Calculated properties

crystal	case	method	remark	result
hydrogen-passivated Si(100)-2×1 surface with a single H on every dimer atom	surface Si atom (bonded to 3 Si, and to Sn of the adsorbate; level with the adsorbate-free surface's top heavy atom) beside the adsorbed product of the step Si-H* + Sn(NMe2)4 → Si-Sn(NMe2)3* + HNMe2, surface coverage 0.85 nm⁻²	HSE06 ΔSCF on r2SCAN+rVV10 geometries	its lab check passed, but had no case like this; the product may have lower forms	core-level Si 2p3/2 binding energy (from the vacuum level of the adsorbate-free surface, calibrated to one measured line) 104.09 eV; core-level Si 2p3/2 binding-energy shift (relative to the substrate's own line) 0.18 eV
bare NiSi(010), in the setting Pnma, whose b is the shortest axis	surface Si atom (bonded to 4 Ni and Si, and to Al of the adsorbate; 0.1 Å above the adsorbate-free surface's top heavy atom) beside reacted AlMe2Cl (split into CH3AlCl (on Ni and Si) and CH3 (on Si)), coverage 0.89 per nm²	PBEsol ΔSCF on r2SCAN+rVV10 geometries	its lab check passed, but had no case like this; the thin slab distorts; the surface is metastable, as it has a lower form; other products may be lower	core-level Si 2p3/2 binding energy (from the Fermi level, calibrated to one measured line) 99.10 eV; core-level Si 2p3/2 binding-energy shift (relative to the substrate's own line) -0.67 eV
α-cristobalite SiO2(101) surface with 4.9 single silanol groups per nm²	Si atom (in C3H8Si; bonded to 3 C, and to O of the surface) of the adsorbed product of the step O-SiMe3* + H → O-SiMe2(CH2)* + H2 (earlier: SiMe3(NMe2) binds at O-H and loses NMe2 as HNMe2), surface coverage 0.61 nm⁻²	HSE06 ΔSCF on r2SCAN+rVV10 geometries	its lab check passed, but had no case like this; the product may have lower forms	core-level Si 2p3/2 binding energy (from the vacuum level of the adsorbate-free surface, calibrated to one measured line) 106.70 eV; core-level Si 2p3/2 binding-energy shift (relative to the substrate's own line) -1.99 eV
clean monoclinic ZrO2(-111) surface	Si atom (in H2ISi; bonded to 2 H and I, and to O of the surface) of reacted SiH2I2 (split into H2ISi (on O and Zr) and I (on Zr)), surface coverage 0.75 nm⁻²	HSE06 ΔSCF on r2SCAN+rVV10 geometries	its lab check passed, but had no case like this; other products may be lower	core-level Si 2p3/2 binding energy (from the vacuum level of the adsorbate-free surface, calibrated to one measured line) 106.97 eV